Calculated properties

pre-reactive complex for gas-phase ligand exchange between VOCl₃ and AlI₃ to form VOCl₂I and AlClI₂, singlet | ωB97X-D3(BJ) | V–Cl separation for the bond that undergoes scission in the reaction: 2.08 Å | V-Cl Mayer bond order (bond broken by the reaction): 1.26 | Al–I separation for the bond that undergoes scission in the reaction: 2.47 Å | Al-I Mayer bond order (bond broken by the reaction): 1.13 | vanadium–iodine distance for the bond that the reaction forms: 3.98 Å | Mayer bond index of the V-I bond that the reaction creates: 0.07
pre-reactive complex for gas-phase ligand exchange between VOCl₃ and AlH(CH₃)₂ to form VH(O)Cl₂ and Al(CH₃)₂Cl, singlet | ωB97X-D3(BJ) | V–Cl separation for the bond that undergoes scission in the reaction: 2.17 Å | V-Cl Mayer bond order (bond broken by the reaction): 1.14 | Al–H separation for the bond that undergoes scission in the reaction: 1.84 Å | Al-H Mayer bond order (bond broken by the reaction): 0.29 | vanadium–hydrogen distance for the bond that the reaction forms: 1.70 Å | Mayer bond index of the V-H bond that the reaction creates: 0.63